Calculated properties

compound	case	functional	length of the shortest copper–copper bond [Å]	largest bond length d(Cu–Cu) [Å]	interatomic distance of the Cu-Al bond (substrate to adsorbate) [Å]
adsorbate-free Cu (111) facet	surface Cu atom (bonded to 9 Cu, and to Al of the adsorbate; level with the adsorbate-free surface's top heavy atom; one of 2 alike) beside intact adsorbed AlEt3, areal coverage of 1.14 per square nanometer	r²SCAN+rVV10	2.48	2.56	2.59